| compound | symmetry | system | functional | work function [eV] |
|---|---|---|---|---|
| (0001)-oriented Co₃Ga₄ surface | R3̄m, #166 | 19.2 Å thick | r2SCAN | 4.8 |
| (1 1 0)-oriented Nb₅Mo₃ surface | P4/mmm, #123 | 9.1 Å thick | r2SCAN+D3(BJ)-ATM | 4.5 |
| (0 0 1)-oriented WRu₁₂ surface | Im3̄, #204 | 3.6 Å thick | PBEsol | 4.7 |
| CaIrNiP2 | I-4m2 | (100) surface, 5.9 Å film | optB88-vdW | 3.9 |
| (101̄0)-oriented Hf₆GaSb₂ surface | P6̄2m, #189 | 6.5 Å thick | r2SCAN+D3(BJ)-ATM | 4.0 |
| CoGa2 | Fddd | (010) surface, 6.5 Å film | PBEsol | 4.6 |
| (101̄0)-oriented HfRhAs surface | P6̄2m, #189 | 5.7 Å thick | HSE06 | 3.8 |
| Ni₂CuIn₂ | - | (112̄0)-oriented film, ~8 Å thick, indexed on the ordered crystal's axes, outermost In replaced by Ag | r2SCAN | 4.4 |
| Zr₃O₂ | - | (101̄1)-oriented film, around 12 angstroms thick, outermost zirconium swapped out for tin | r2SCAN | 3.7 |
| Y5RhPd4 | P4/mmm | (110) surface, 7.3 Å film | PBEsol | 3.5 |
| (101̄0)-oriented V₂GaC surface | P6₃/mmc, #194 | 7.5 Å thick | PBEsol | 4.1 |
| (1 0 0)-oriented SrIn₂Bi surface | Pmmn, #59 | 9.7 Å thick | LDA | 3.7 |